Calculations on TiRhZn6 [P-6m2, hexagonal] with DFT-r2SCAN yield an ε_1 at 633 nm of 5.1 and an ε″(633 nm) of 23.